{"compound": "monoclinic HfO₂(-111) after fluorination to a coverage of 18.3 F/nm²", "system": "one impact of a neutral 50 eV Ar atom, incident along the surface normal, aim point 0.1 Å from the topmost Hf, trajectory 0.54 Å from F (1.8 Å above the top) and 0.10 Å from a top Hf, T = 0 K", "method": "r2SCAN molecular dynamics", "remark": "the total energy wasn't well conserved; one trajectory, not a mean", "final kinetic energy E_k of the atoms left behind after a 528 fs simulation [eV]": 6.20, "ΔPE at the last time step (528 fs) [eV]": 14.51, "energy dissipated by the damping representing the surrounding solid by the end of the 528 fs run [eV]": 16.17}
{"compound": "amorphous Ga-Zn mixed oxide with a molar Ga-to-Zn ratio of 1:1", "system": "Ga atom (with a share of the trapped electrons; neighbours O at 1.90, 1.91 and 2.09 Å; nearest metal Zn at 2.52 Å; 1.62 Å from the defect) at an O vacancy (charge 0; the missing O was bonded to 2 Ga and 1 Zn; nearest metals Zn at 1.5 Å, Ga at 1.6 Å, Ga at 2.5 Å, Zn at 3.0 Å and Ga at 3.3 Å)", "method": "DFT (r2SCAN)", "remark": "not checked against measurements; a learned potential made the glass; with the core hole its sign may differ", "ΔE_B(Ga 1s, initial state) with respect to the pristine-film Ga average [eV]": 0.22, "ΔE_B(Ga 1s, initial state) with respect to the same site in the defect-free cell [eV]": -0.39}
{"compound": "MgZnSe₂", "space_group": "P-4m2", "system": "substitutional Re impurity at the Zn site (Re_Zn), ordered structure, atoms exchanged with the bulk elements", "method": "hybrid DFT (HSE06)", "remark": "a hybrid suits this metal reservoir poorly; not checked against measurements", "formation energy with the Fermi level at midgap [eV]": 4.47, "lowest-formation-energy charge state at midgap [e]": 0.00, "defect formation energy of the +3 charge state for E_F at the valence band edge [eV]": 2.07, "defect formation energy of the +2 charge state for E_F at the valence band edge [eV]": 2.23, "defect formation energy of the +1 charge state for E_F at the valence band edge [eV]": 3.06, "defect formation energy of the 0 charge state for E_F at the valence band edge [eV]": 4.47}
{"compound": "amorphous In-Zn mixed oxide with a molar In-to-Zn ratio of 5:1", "system": "In atom (neighbours O at 2.08, 2.23, 2.24, 2.28 and 2.38 Å; H at 1.76 Å; nearest metal In at 3.06 Å; 1.76 Å from the defect) at interstitial H (charge -1; as H on metal; nearest metals In at 1.8 Å, In at 1.9 Å, In at 2.1 Å, Zn at 3.1 Å and In at 3.4 Å)", "method": "HSE06 on r2SCAN geometries", "remark": "such values missed their lab check, which had only other elements; a learned potential made the glass; the structure isn't a minimum in HSE06; usually not the lowest form at this charge", "¹¹⁵In quadrupolar coupling constant C_Q [MHz]": -344, "η_Q": 0.28}
{"compound": "asymmetric 61.9° grain boundary (1 -5 5)/(-7 -1 1) (Σ17) in fcc Ag", "method": "DFT (r2SCAN)", "ΔV/A [Å]": 0.20}
{"compound": "the reaction Ru(dmpd)2* → Ru(CH3C(CH)CHC(CH2)CH3)(dmpd)* + H* on Ru(0001) precovered with 10.1 H per nm²", "system": "1.59 nm² cell, dmpd: 2,4-dimethylpentadienyl", "method": "harmonic transition-state theory on rev-vdW-DF2", "remark": "this method missed its lab check on clean surfaces' barriers; the search may have missed a lower arrangement of the layer; any barrier to entering the layer is left out; may be too fast, as any rise to the separated fragments isn't counted", "log10 of the reactive sticking coefficient at 300 °C, neglecting site blocking by the layer": 0.0}
{"compound": "(111) facet of In₂O₃ in the bixbyite structure, hydroxylated to 3.4 bridging OH per nm²", "system": "surface In atom (bonded to 5 O; 1.5 Å below the adsorbate-free surface's top heavy atom) beside the adsorbed product of the step O-H* + MgCp2 → O-Mg(C5H5)* + CpH, coverage 0.56 × 10¹⁴ cm⁻²", "method": "PBEsol ΔSCF on r2SCAN+rVV10 geometries", "remark": "its lab check passed, but had no case like this; its calibration, in a metal, may not carry over; the product may have lower forms", "In 3d5/2 BE (vs. E_vac of the adsorbate-free surface, one-point calibration to experiment) [eV]": 448.66}
{"compound": "Si₂Ge-back-bonded Ge dangling bond near the interface of SiO₂ with strain-free Si₀.₇₅Ge₀.₂₅(001)", "system": "1.4 Å into the Si0.75Ge0.25 from interface 1, total charge +1, reaction: Ge-H + H on an anion → bare Ge + H2", "method": "HISS", "remark": "one path at one site in one model; the reactants have a lower arrangement; the same calculation in HSE06 missed its lab check", "energy of the initial configuration referenced to the lone neutral dangling bond, a free H₂ molecule and a hole at the Si₀.₇₅Ge₀.₂₅ VBM [eV]": 0.03}
{"compound": "c-[C(CHCH₃)CH(O)CHCHCH]* + O* → c-[C(CHCH₂)CH(O)CHCHCH]* + OH* on Rh(100)", "method": "optB88-vdW//rev-vdW-DF2", "remark": "not checked against measurements", "reaction energy with each species adsorbed separately [eV]": -0.34}
{"compound": "α-cristobalite SiO2(101) with 4.9 single silanols per nm²", "system": "etch step (*O)3SiF + HF(g) + H2O(g) → (*O)2SiF2 + *OH + H2O(g) (HF breaking the Si-O back bond, with H2O as the proton's relay; biaxially strained by +2%), 1.70 nm² cell", "method": "HSE06-D3(BJ)//r2SCAN+rVV10 with a CCSD(T) cluster correction", "remark": "r2SCAN+rVV10 missed its lab check on barriers; a higher saddle may lie on the way; a lower path may exist", "E_a (from the adsorbed state) [eV]": 1.38, "E_TS (relative to separated reactants) [eV]": 0.20, "transition-state energy relative to the adsorbed products [eV]": 0.71}
{"compound": "amorphous In-Ga-Zn oxide (In:Ga:Zn = 1:3:6)", "system": "Ga atom (bonded to 4 O; 3.98 Å from the defect) at an O vacancy holding one H (charge -1; as H on metal; the missing O was bonded to 2 Ga and 2 Zn; nearest metals Zn at 1.8 Å, Zn at 2.2 Å, Ga at 2.7 Å, Ga at 3.1 Å and Ga at 3.4 Å)", "method": "DFT (r2SCAN)", "remark": "such values missed their lab check; a learned potential made the glass; it may ionize in a larger cell; metals trap two of the electrons, and in HSE06 such forms are almost never as stable as charge +1", "⁷¹Ga quadrupole coupling C_Q (eQV_zz/h) [MHz]": 17.0, "η_Q": 0.35}
{"compound": "w-aluminum nitride", "system": "substitutional Au impurity at the Al site (Au_Al), charge +1, spin 3/2, about C3v symmetry, nucleus: N with 3 Al at 1.89 to 1.91 Å and 1 Au at 2.11 Å, 2.11 Å from the atom with the most spin, mean of 3 alike", "method": "DD-PBE0 on HSE06 geometries", "a_iso(¹⁴N) [MHz]": 5.55, "¹⁴N anisotropic hyperfine constant b (A∥ = a + 2b) [MHz]": 6.16, "¹⁴N nuclear quadrupole coupling constant [MHz]": 4.31, "net unpaired spin inside the atomic Voronoi polyhedron [electrons]": 0.460}
{"compound": "gas-phase dissociation CoCp(C2Me2)(CO) → CoCp(CO) + MeC≡CMe", "system": "C2Me2: 2-butyne", "method": "PBE0-D3(BJ)//ωB97X-D3(BJ)", "remark": "not checked against measurements", "0 K bond dissociation energy [eV]": 0.80}
{"compound": "CO* → C* + O* on Ir(100)", "method": "rev-vdW-DF2", "remark": "not checked against measurements", "reaction energy with each species adsorbed separately [eV]": 0.70}
{"compound": "SrTiO₃ (amorphous)", "system": "reaction Sr-O + HCl → Sr-Cl + H-O of one molecule with one Sr-O bond, at one 2.66 Å bond picked for a low transition state, with the attacked Sr bonded to 7 O, and the leaving O to 1 Ti and 3 Sr at angles of 81°, 107° and 136° to the bond, in the product", "method": "r2SCAN+rVV10", "remark": "a learned potential made the glass; other bonds change too; the molecule falls apart with no barrier", "Bader charge on Sr at the site of attack [e]": 1.60, "Bader charge q(O) of the leaving atom [e]": -1.32, "Bader charge on the Cl atom of the molecule [e]": -0.81, "net Bader charge on the transferring H [e]": 0.63}
{"compound": "magnesium oxide", "space_group": "Fm-3m", "system": "substitutional Mn impurity at the Mg site (Mn_Mg), μ_tot(q = +1) = 4 μB, μ_tot(q = 0) = 5 μB", "method": "HISS", "remark": "this method missed its lab check", "E(1+/0) - E_VBM [eV]": 3.04, "E_CBM - E(1+/0) [eV]": 4.77}
{"compound": "AlI₃* dissociation to AlI₂* + I* on the (110) face of Al-terminated Al₃Ti carrying 3.6 CH₃CH(CH₃)O per nm²", "system": "slab cell with a surface area of 1.4 nm²", "method": "harmonic transition-state theory on rev-vdW-DF2", "remark": "this method missed its lab check on clean surfaces' barriers; the layer rearranges into a higher form than its reference, and a lower one may exist; an adsorbed state may be short-lived; it may split as it lands; the saddle has no imaginary mode on a rigid slab; may be too fast, as any rise to the separated fragments isn't counted", "200 °C forward rate constant, log10(k/s⁻¹)": 11.5, "300 °C forward rate constant, log10(k/s⁻¹)": 11.5, "400 °C forward rate constant, log10(k/s⁻¹)": 11.5}
{"compound": "wurtzite zinc oxide", "system": "substitutional Pd impurity at the Zn site (Pd_Zn), charge 0, spin 1, about Cs symmetry, nucleus: Zn with 4 O at 1.96 to 1.99 Å, 3.12 Å from the atom with the most spin, mean of 2 alike", "method": "hybrid DFT (HSE06)", "remark": "the isotropic part lacks core polarization", "⁶⁷Zn principal hyperfine coupling constant (smallest in magnitude) [MHz]": -1.56, "⁶⁷Zn principal hyperfine coupling constant (intermediate in magnitude) [MHz]": -1.80, "⁶⁷Zn principal hyperfine coupling constant (largest in magnitude) [MHz]": -2.24}
{"compound": "Ge(001)–GeO₂ interface", "system": "O atom (bonded to 2 Ge at 1.73 to 1.80 Å with an angle of 140°; 3.7 Å from the defect's centre; 1.8 Å into the amorphous GeO2 from the interface) at a Ge dangling bond (backed by three Ge) (charge -1; 0.6 Å into the Ge from the interface) in a stack", "method": "r2SCAN ΔSCF on HSE06 geometries", "remark": "atoms' shifts narrowly missed their lab check; one small model of the interface", "E_B − ⟨E_B⟩ for O 1s (average taken inside the amorphous GeO₂ without the defect) [eV]": -1.07}
{"compound": "Si impurity in the Σ19 (116)[1-10] symmetric tilt boundary of bcc tungsten", "system": "1.62 at/nm² of solute", "method": "RPBE", "remark": "the same calculation in r2SCAN missed its lab check", "minimum segregation energy over all sites, relative to the most stable bulk W site (negative if bound) [eV]": -2.05}
{"compound": "monoclinic gallium(III) oxide", "system": "substitutional P impurity at the O site (P_O), 3-fold Ga-coordinated O site, mean distance 1.87 Å, total magnetic moment 1 μB for q = +2 and 0 μB for q = +1, metastable configuration for q = +2", "method": "HISS + one-dimensional multiphonon theory with HSE06 coupling", "remark": "one charge is never the lowest (negative U); the host also self-traps holes; from an extrapolated curve; the repulsion is overstated; such values missed their lab check badly, and real capture can be far faster", "direct NMP hole capture cross section, 300 K, charge state +1 [cm²]": 6.8e-21}
{"compound": "Hf–O bond cleavage in Hf(OH)₃-OHf(OH)₃ (a cluster model of HfO₂) by HF₂⁻ in aqueous solution", "system": "1 M etchant, 6 more waters treated explicitly, bond from the metal to the incoming group forms first", "method": "B3LYP-D4/C-PCM", "remark": "this method missed its lab check; the metal has fewer neighbors than in many solids, so may react far more easily than its film; the metal may hold too few waters; ωB97M-V's barriers on metals are below measured ones; forms with a further bridge, which can be much lower, were left out", "Gibbs free energy rise ΔG (25 °C, between the two barrier-defining points of ωB97M-V) [kJ mol⁻¹]": 60.1}
{"compound": "mixed H/Br-terminated Ge(100)-(2×1), made from the one-H-per-dimer-atom surface by replacing 0.8 H per nm² with Br", "system": "1.28 nm² slab cell", "method": "r2SCAN+rVV10", "remark": "this method missed its lab check on level shifts", "change in the vacuum level from the unmodified surface, with potentials aligned deep in the slab [eV]": 0.30}
{"compound": "SiH₄* + I* → SiH₃* + HI* on Si-terminated tetragonal MoSi₂(112) at a precoverage of 5.6 I/nm²", "system": "slab cell with a surface area of 1.24 nm²", "method": "RPBE//rev-vdW-DF2", "remark": "not checked against measurements; the surface itself rearranges; the layer rearranges into a higher form than its reference, and a lower one may exist; the search may have missed a lower arrangement of the layer", "reaction energy with each species adsorbed separately [eV]": 0.31}